DFT results

| Formula | Space group | Functional | Remark | Magnetization M [μB/atom] |
|---|---|---|---|---|
| KPrS2 | R-3m | r2SCAN | 4f moments left out | 0.00 |
| BaMnAs | P4/nmm | r2SCAN | - | 0.00 |
| CaMgSn | Pnma | r2SCAN | - | 0.00 |
| BaCaHgAs₂ | C2/m | r2SCAN+rVV10 | - | 0.00 |
| Rb₂PdUO₅ | P4/mmm | r2SCAN+rVV10 | - | 0.00 |
| KInSn₂S₆ | P-31m | PBE | - | 0.00 |
| Mn₆Au₂Sn | Fmmm | r2SCAN | - | 0.00 |
| Ge₂P₂S₆ | P2₁/c | r2SCAN+D4 | - | 0.00 |
| Cs₂NbClF₆ | Fmm2 | r2SCAN+rVV10 | - | 0.00 |
| ordered Na₀.₂₅Li₀.₇₅Cl | R-3m | HSEsol | - | 0.00 |
| ReOsSi₄ | Cm | r2SCAN | - | 0.00 |
| NH4VHCl2 | Cmcm | r2SCAN+rVV10 | - | 0.00 |
| sodium antimonate | C2/m | r2SCAN | - | 0.00 |
| Tl₃TaTe₄ | I-43m | PBE0 | - | 0.00 |
| Co₃Ni₂Rh | P-62m | r2SCAN+rVV10 | - | 1.34 |
| Ca₂Cu₁₅Ag₂ | R-3m | r2SCAN | - | 0.00 |